{"formula": "thermal ALD of RhAl on Al/Rh-terminated RhAl(110) from [RhCl(CO)2]2, then AlH(CH3)2", "case": "doses: 10 Pa for 2 s then 100 Pa for 10 s, with 5 s purges", "xc": "a mean-field microkinetic model on RPBE//rev-vdW-DF2 (worse than guessing on published processes)", "remark": "this model missed its lab check; growth from the precursor alone may be false; the model has no sink for the precursor's carbon, so any that stays limits growth; unlimited, CVD-like growth from an endless supply of gas, off the film's composition, with solid C favoured", "net Rh atom uptake per ALD cycle at 300 °C [atoms/nm²]": 20}
{"formula": "ruthenium monosilicide", "sg": "Pm-3m", "case": "hafnium diffusing by the vacancy mechanism, substitutional on the Ru site, paired with V_Ru", "xc": "r²SCAN", "remark": "this method missed its lab check; may not be converged with the cell's size; an upper bound", "Ea for diffusion at constant cv [eV]": 3.00}
{"formula": "amorphous SiO2 surface carrying 4.1 × 10¹⁴ OH/cm²", "case": "band of the Si-O stretch of OH bonded to Ru and Si (mixed with the Si-O stretch of OH bonded to Si; one mode per cell) at the reacting site before the step O-H* + O-Ru(C5H5)* → (O)2Ru* + CpH (earlier: RuCp2 binds at O-H and loses Cp as CpH), 1.5 nm² supercell", "xc": "r2SCAN+rVV10", "remark": "not checked against measurements; one small patch, and a learned potential made the glass", "out-of-plane IR intensity per cell [km/mol]": 15}
{"formula": "ruthenium", "sg": "P6_3/mmc", "case": "interstitial oxygen atom paired with a substitutional sulfur atom on the ruthenium site, 96-site supercell, pair distance 3.34 Å, no shared host neighbors, O coordinated to 4 Ru", "xc": "r²SCAN", "relaxation volume difference ΔΩ_rel (pair minus sum of isolated defects) [Å³]": 0.3, "maximum host-atom displacement [Å]": 0.41, "net Bader charge of oxygen [e]": -0.97, "closest O-Ru contact [Å]": 1.87, "net Bader charge of sulfur [e]": -0.55, "closest S-Ru contact [Å]": 2.31}
{"formula": "the gas-phase oxidative addition Rh(EtCp)(CO) + HI → RhH(EtCp)I(CO)", "xc": "PW6B95-D3(BJ)//ωB97X-D3(BJ)", "remark": "the same calculation in ωB97M-V missed its lab check on transition metals' reaction enthalpies", "enthalpy change from reactants to products at 298 K [kJ mol⁻¹]": -211.5}
{"formula": "amorphous InGaO_x (In/Ga = 1/1)", "case": "In atom (bonded to 5 O; 2.80 Å from the defect) at interstitial H (charge +1; as a hydroxyl; nearest metals In at 2.7 Å, In at 2.7 Å, In at 2.8 Å, Ga at 3.0 Å and Ga at 3.4 Å)", "xc": "r²SCAN", "remark": "such values missed their lab check, which had only other elements; a learned potential made the glass", "¹¹⁵In C_Q [MHz]": 296, "asymmetry parameter η of the electric field gradient tensor": 0.39}
{"formula": "pristine RuAl(110)", "case": "C atom (bonded to 3 C, and to Ru of the surface) of intact adsorbed (2,4-dimethylpentadienyl)(ethylcyclopentadienyl)ruthenium, coverage 1.00 × 10¹⁴ cm⁻²", "xc": "r2SCAN ΔSCF on r2SCAN+rVV10 geometries", "remark": "its lab check passed, but had no case like this; partly dissociated, with a bond stretched by over 18%", "C 1s BE (vs. EF, one-point calibration to experiment) [eV]": 284.68}
{"formula": "the aqueous cleavage of the In-P bond of In(OH)2(H2O)-PH2 (a cluster model of InP) by OH⁻", "case": "1 further explicit water, etchant at 1 mol/L, an alternative to the lowest path found, hydrolysis", "xc": "LC-ωPBE-D3(BJ)/SMD//B3LYP-D4", "remark": "this method missed its lab check; the vibrations don't confirm a saddle; the metal has fewer neighbors than in many solids, so may react far more easily than its film; the metal may hold too few waters; with so few waters the barrier may be far off; ωB97M-V's barriers on metals are below measured ones", "Gibbs free energy barrier at 25 °C (largest rise from the reactants or any preceding minimum) [kJ mol⁻¹]": 107.6}
{"formula": "BH3(ads) → BH2(ads) + H(ads) on Mo(321) at a Br precoverage of 7.2 nm⁻²", "case": "1.11 nm² surface supercell", "xc": "harmonic transition-state theory on RPBE//rev-vdW-DF2", "log10 of the forward rate coefficient in s⁻¹ at 200 °C": 13.0, "log10 of the forward rate coefficient in s⁻¹ at 300 °C": 13.0, "log10 of the forward rate coefficient in s⁻¹ at 400 °C": 13.1, "log10 of the reverse rate constant in s⁻¹ at 300 °C, per site at unit coverages": 7.9}
{"formula": "Ge_Ti defect 3.8 Å beneath the Si/Ti-terminated (0001) surface of Ti5Si3", "xc": "rev-vdW-DF2", "remark": "this method missed its lab check on pure metals", "formation energy of substitutional Ge on the Ti site (referenced to the elemental solids) [eV]": 2.00}
{"formula": "a single W adatom at a B step (with a triangular microfacet) of Re(0001)", "xc": "RPBE", "remark": "the same calculation in r2SCAN+rVV10 missed its lab check on metal adatoms", "adsorption energy at the base of the step, with respect to an isolated atom (negative means binding) [eV]": -6.798}
{"formula": "chlorinated monoclinic HfO2(-111), with 9.2 Cl per nm²", "case": "ligand transfer Cl* + HBr → Br* + HCl, which hands Br to a top Hf atom (originally bonded to 4 O and 3 Cl), 1.31 nm² cell", "xc": "rev-vdW-DF2//r2SCAN+rVV10", "remark": "not checked against measurements; includes the strain of a crowded layer", "initial-state adsorption energy E_ads (negative values indicate binding) [eV]": -0.21}
{"formula": "reaction AlH2(iPr-amd)* → AlH2* + iPr-amd* on Al-terminated Ni2Al3(10-11)", "case": "iPr-amd: N,N'-diisopropylacetamidinate", "xc": "r2SCAN+rVV10//rev-vdW-DF2", "remark": "the same calculation in rev-vdW-DF2 missed its lab check", "activation energy from the adsorbed reactant [eV]": 1.03, "apparent activation energy relative to the gas-phase reactant [eV]": -1.28}
{"formula": "regular Al-O bond in the near-interface region of Al2O3 on the (001) surface of Si", "case": "1.8 Å into the amorphous Al2O3 from interface 1, the upper (001) face of Si against Al2O3, total charge 0, reaction: Al-O + H2O → Al-OH + H-O", "xc": "RPBE", "remark": "one path at one site in one model; an end point may not be fully relaxed; more than one step, with one saddle converged; the path dips below its start; not checked against measurements", "ΔE‡ (forward) [eV]": 0.46}
{"formula": "H⁺ release from [Co(C3H4N2)(H2O)5]³⁺ to form [Co(C3H4N2)(OH)(H2O)4]²⁺ in aqueous solution", "case": "ligand, in any protonation state: imidazole", "xc": "PBE0-D3(BJ)/SMD//B3LYP-D4 with 12 explicit outer waters", "remark": "the same calculation in ωB97M-V/SMD missed its lab check; the method's mean absolute error on like measurements is 2.2 log units; a species may have a lower form", "pKa value at 25 °C": 2.2}
{"formula": "amorphous GaZnO_x (Ga/Zn = 1/2)", "case": "Zn atom (neighbours O at 1.92, 1.92 and 2.05 Å; H at 1.63 Å; nearest metal Zn at 2.60 Å; 1.63 Å from the defect) at an O vacancy with one H 3.9 Å away (charge -1; as H on metal; the missing O was bonded to 4 Zn; the metals nearest to the vacant site are Zn at 1.6 Å, Zn at 1.8 Å, Zn at 1.9 Å, Zn at 2.1 Å and Zn at 2.9 Å)", "xc": "r²SCAN", "remark": "not checked against measurements; a learned potential made the glass; it may ionize in a larger cell; metals trap two of the electrons, and in HSE06 such forms are almost never as stable as charge +1; without the cell's charged background, about 0.2 eV higher per unit of positive charge; with the core hole its sign may differ", "initial-state zinc 1s core-electron binding energy minus its mean value in the film without defects [eV]": 0.33, "initial-state chemical shift of the Zn 1s XPS binding energy from the same atom's defect-free value [eV]": 0.12}